First-principles data

TlGaSeTe (R3m) by rev-vdW-DF2 → computed band gap 0.00 eV
In2GaPSb2 (Imm2) by DFT-LDA → heat of formation -0.11 eV per atom
Bi2FeGaO6 (R3) by LDA+U → magnetization M 0.50 Bohr magnetons per atom
SnGeSi6 (Pm), +1.5% strain along [010], no Poisson relaxation by DFT (PBEsol) (remark: doubtful: the gap is so narrow that the bands may be inverted) → electron band mass 0.25 m0